Crystal; Space group; Case; Functional; Result
Pd₃Se₂; R32; -; MACE-MPA-0 (machine-learned potential); wavenumber of the lowest-lying optical phonon at the Brillouin zone centre (negative if imaginary) 83.70 cm-1
Mg6HfO8; Fm-3m; -; DFT-PBEsol; total (electronic + ionic) dielectric constant 12.3
BaCaAgAuBi₂; C2/m; -; HSE12s; N(E) within ~0.4 eV of E_F 0.054 states/eV per atom
ScCu₂GaO₄; P3̄m1; +1.5% (0001) biaxial strain; DFT-r2SCAN; "elastic strain energy 3.982 meV atom⁻¹; average in-plane stress (tensile positive) 3.760 GPa"
W2RuPt; P4/mmm; -; MS-B86bl; formation enthalpy -0.21 eV atom⁻¹
Pt2CuAl; P4/mmm; -; DFT-PBEsol; "N(E) within ~0.2 eV of E_F 0.188 states/eV per atom; Fermi velocity averaged over the Fermi surface 5.778 10⁵ m/s; Voigt–Reuss–Hill shear modulus 93.79 GPa; Young's modulus (Voigt–Reuss–Hill average) 246.7 GPa; single-crystal elastic constant C11 333.0 GPa; single-crystal elastic constant C12 156.5 GPa"
Ca₄PbTe₅; I4/mmm; -; AK13; theoretical electronic band gap 1.89 eV
Cd₄Bi₂O; I4/mmm; -; DFT-r2SCAN; wavenumber of the lowest-lying optical phonon at the Brillouin zone centre (negative if imaginary) -34.57 cm-1